compound	space group	method	net magnetization [μB/atom]
Lu2WO6	P42/mnm, No. 136	HSE06	0.00
HfZrC	C2/m	r²SCAN	0.00
BaPd2S3	P21/m, No. 11	r2SCAN+rVV10	0.00
BeAl2S4	I-42m	r2SCAN+rVV10	0.00